First-principles data

* Sr2Ca6IrPd [Fm-3m], neutral Sr_Ca center, periodic cell with 40 atoms: r2SCAN D(E) averaged from about 0.4 eV below to about 0.4 eV above EF 0.689 states/eV per atom
* Ba2Zr3O8 [C2/m], (110) slab, d_slab = 11.5 Å: r²SCAN+rVV10 surface energy 1.03 J/m²
* CoNi2 [I4_1/amd], (001) slab, d_slab = 15.5 Å: PET-OMat-S (machine-learned potential) surface energy 2.62 J/m²
* Sc3NiZn2 [P4/mmm], (110) slab, d_slab = 4.6 Å: LDA workfunction 3.08 eV
* Mn2NiPtS4O16 [C2/m]: LDA+U maximum atom-resolved spin moment 4.717 μ_B
* GaAlNP [Pmc2_1], (110) slab, d_slab = 9.1 Å: r²SCAN+D3(BJ)-ATM ionisation energy 5.49 eV
* RhSn2 [Fm-3m], Bi_Sn center, sublattice concentration 1/16: r²SCAN+SOC D(E) averaged from about 0.4 eV below to about 0.4 eV above EF 0.344 states/eV per atom
* Ir3RhAl4 [I4/mmm], (100) slab, d_slab = 4.2 Å: HSE12 workfunction 4.97 eV
* Fe2RhAu [I4/mmm], (100) surface, 3.8 Å film: PBEsol surface energy 2.14 J/m²
* delafossite YCuO2 [R-3m], (10-10) slab, d_slab = 6.1 Å: PET-MAD-S 1.6 (machine-learned potential) surface energy 1.75 J/m²
* AgCuAl2S4 [I-42m], (100) slab, d_slab = 5.3 Å: r²SCAN+D3(BJ)-ATM EA 4.92 eV
* Nb5W3 [Cmmm]: HSE06 calculated bandgap energy 0.00 eV